Simulation summary

At the rev-vdW-DF2//r²SCAN+rVV10 level, SiHCl3 on the fluorinated anatase TiO2(101) surface, terminal F 5.2 nm⁻², bridging F 5.2 nm⁻² (coverage 0.86 per nm², intact) (remark: not checked against measurements) shows an E_slab+ads − E_slab − E_ads,free of -0.27 eV.

At the optB88-vdW//rev-vdW-DF2 level, the reaction 11/3 Al(CH3CH(CH2)CH3)3(g) + 1/2 [NiCl2]2(g) → NiAl3(s) + 2/3 AlCl3(g) + 11 CH3C(CH2)CH3(g) + 11/2 H2(g) (remark: this method missed its lab check, putting depositions too far uphill) shows a ZPE-uncorrected reaction energy (electronic energies only) of 3.51 eV, a free energy change of the reaction at 200 °C, 1 bar of each gas of -6.98 eV, a free energy change of the reaction at 300 °C, 1 bar of each gas of -8.83 eV and a free energy change of the reaction at 400 °C, 1 bar of each gas of -10.69 eV.